DFT results

* ScCu2 [I4/mmm, No. 139]: r²SCAN + Boltzmann transport with electron-phonon scattering (remark: this method missed its lab check) phonon-limited electrical resistivity along a at 295 K 11.9 μΩ cm, c-axis phonon-limited resistivity at 295 K 14.4 μΩ cm, phonon-limited electrical resistivity at 295 K from the direction-averaged conductivity 12.6 μΩ cm, phonon-limited electron mean free path at 295 K, calculated as ρλ divided by the phonon-limited resistivity 11.0 nm
* β-Si3N4(0001) (F: 6.0 nm⁻², NH: 6.0 nm⁻²) plus 0.7 adsorbed HF per nm², in-plane supercell area: 1.50 nm2: HSE06//r²SCAN+rVV10 shift of the vacuum level from the unmodified surface, relative to the potential deep in the slab 0.10 eV
* Co(CO)2(NO)⁻ formation through loss of neutral CO in DEA to gaseous Co(CO)3(NO): B2GP-PLYP-D3(BJ)//ωB97X-D3(BJ) (remark: not checked against measurements) thermochemical threshold Eth(0 K) -0.03 eV
* gaseous InMe(NH2)2, name: diamido(methyl)indium: ωB97X-D3(BJ) Hirshfeld atomic charge of In 0.66 e, methyl ligand Hirshfeld charge q(Me) -0.16 e, net Hirshfeld charge per NH₂ group -0.25 e